| crystal | symmetry | method | density of states within about 0.4 eV of the Fermi level [states/eV per atom] | spin polarisation near the Fermi level [%] | shear modulus (Hill average) [GPa] | Young's modulus (Hill average) [GPa] | highest zone-centre vibration of the computed cell [cm⁻¹] | largest spin moment on one atom [μB] |
|---|---|---|---|---|---|---|---|---|
| Pt₃Ni₂Pd₄ | Fmm2, orthorhombic | PBEsol | 1.499 | -31.50 | 76.31 | 206.2 | 215.0 | 0.872 |